PbGeS2 in Amm2; r2SCAN+rVV10; lowest optical phonon at the zone centre (negative if imaginary): -173.6 cm⁻¹